| compound | case | functional | remark | total electron-impact ionization cross section at 200 eV [Å²] | total electron-impact ionization cross section at 500 eV [Å²] | total electron-impact ionization cross section at 1000 eV [Å²] |
|---|---|---|---|---|---|---|
| gaseous (CF3)2CO | name: hexafluoroacetone | binary-encounter-Bethe (BEB) theory on G0W0 levels//ωB97X-D3(BJ) | not checked against measurements | 11.4 | 7.65 | 4.90 |
| gaseous TiFCl3 | name: trichlorofluorotitanium | binary-encounter-Bethe (BEB) theory on G0W0 levels//ωB97X-D3(BJ) | not checked against measurements | 11.0 | 6.57 | 4.01 |
| gaseous RuF3Cl | name: chlorotrifluororuthenium | binary-encounter-Bethe (BEB) theory on G0W0 levels//ωB97X-D3(BJ) | not checked against measurements; a ground state's spin is unsure | 9.86 | 6.30 | 3.95 |